At the HSE06 level, a neutral magnesium vacancy (site 3 of 3) in Mg3Cd2Zn3O8 in Pm, #6 (calculated in a cell of 32 atoms) shows a computed widest gap near the Fermi level of 0.863 eV, a computed gap between filled and empty levels of 0.749 eV, a net spin moment of the cell of 2 μB and a largest spin moment on one atom of 0.615 μB.
According to PBEsol, a sulfur substitutional on oxygen (next to 6 Sr) in BaSr3O4 in Pm-3m, #221 (1-in-16 replacement) has a computed widest gap near the Fermi level of 2.301 eV and a computed gap between filled and empty levels of 2.301 eV.
At the r2SCAN+rVV10 level, a neutral barium self-interstitial in BaBiSe3 in P-1, #2 (30-atom supercell, elemental reference states) (remark: doubtful: it includes the strain energy of another functional's geometry) shows a formation energy of -1.44 eV.
According to HISS, InSb3STe5 in Cm, #8 has a computed band gap of 0.71 eV.
At the rVV10 level, a sheet of Sn2Mo2S5Se3 in Cm (2 layers) shows a cleavage energy of 0.45 J/m2.
At the vdW-DF3-opt1 level, ScMoB2 in Amm2, #38 shows a density of states within about 0.4 eV of the Fermi level of 0.397 states/eV per atom.
According to rVV10, an antimony substitutional on silicon in SrRh2SiGe in Cmme, #67 (1-in-6 replacement) (remark: doubtful: it includes the strain energy of another functional's geometry) has a substitution energy of 0.73 eV.
According to PBEsol, a neutral silver vacancy (site 1 of 3) in Ba6Ag5Ga in C2/m, #12 (calculated in a cell of 24 atoms) has a density of states within about 0.4 eV of the Fermi level of 0.812 states/eV per atom.
According to r2SCAN+rVV10+SOC, Al substituting for Sn in YNiSn in P31m (1 in 9) has a density of states within about 0.4 eV of the Fermi level of 0.465 states/eV per atom.
According to r²SCAN, an indium substitutional on palladium (next to 10 Pd and 4 Te) in Pd13Te3 in Fd-3m, #227 (1-in-26 replacement) has a lattice constant a of 12.87 Å, a mean distance from the doped site to its 14 nearest neighbours of 2.994 Å and a change in volume per atom of 2.017 %.
According to r²SCAN, Sr3Mg4Au4 in Immm, #71 has a density of states within about 0.4 eV of the Fermi level of 0.460 states/eV per atom.
According to HSE06, CuAgB2F10 in P4 has a computed band gap of 0.00 eV.